Computed values

NbVN2 (P-6) / rev-vdW-DF2 / density of states N(E) averaged over approximately E_F ± 0.4 eV: 0.202 states/eV per atom